Computed values

Formula	Case	Theory	Remark	Barrier to permeation (highest point of the easiest path through the glass, relative to the free gas) [eV]	Barrier to diffusion (highest point of the easiest path through the glass, relative to the lowest site) [eV]	Zero-point correction to the barrier to permeation [eV]
amorphous SiO2 of ordinary density, built by bond switching	one CO molecule, at one cell's bottleneck, in a ring of 10 Si and 10 O atoms, centred 2.5 Å from the nearest atom of the undisturbed glass, closest contact O to O 2.68 Å	r²SCAN+rVV10	not checked against measurements; the glass is a bond-switching model	0.23	0.56	0.04